Task: estimate the PET-OMat-S (machine-learned potential) result for LaPdSiGe (Amm2, No. 38).
Answer: formation energy -0.85 eV/atom

Task: estimate the GGA-PBEsol result for ScInSe2 (R-3m, No. 166).
Answer: elastic constant C44 31.72 GPa, Poisson's ratio (Hill average) 0.252, longitudinal speed of sound in a polycrystal 3.973 km/s, transverse speed of sound in a polycrystal 2.289 km/s and elastic Debye temperature 261.7 K